Simulation summary

The reaction O-H* + Ru(tmm)(CO)3 → O-Ru(CO)3(tmm·H)* (Ru(tmm)(CO)3 = tricarbonyl(trimethylenemethane)ruthenium) at a full inhibitor layer of acetylacetone (enol) (bound by Hacac + OH* → C5H7O2* + H2O; 3.6 per nm²) on amorphous Al2O3 with 7.2 OH per nm² (1.11 nm² cell) was studied in ωB97M-V//r²SCAN+rVV10 (remark: not checked against measurements; a higher saddle may lie on the way; a surface atom is drawn up, over an unknown barrier; an unconfirmed saddle; one patch of a glass that a learned potential made; the slab has a lower form), where its TS energy relative to separated reactants equals 2.15 eV, its E<sub>a</sub> from the adsorbed state equals 2.80 eV and its change in transition-state energy on inhibition, inhibited minus uninhibited, most favourable site on each surface equals 1.51 eV.
Within rev-vdW-DF2//r²SCAN+rVV10, the reaction [C4H9S]* + MoO2Cl2 → Cl* + [C4H9S]MoO2Cl* at a full inhibitor layer of butanethiol (bound by BuSH → C4H9S* + ½ H2; 6.1 per nm²), less one molecule per cell, on clean Co(0001) (lateral cell area: 1.47 nm²) (remark: not checked against measurements) is found to have a reaction energy from the separated reactants to the adsorbed products of -1.32 eV and a net reaction energy with reactants and products at infinite separation of 0.96 eV.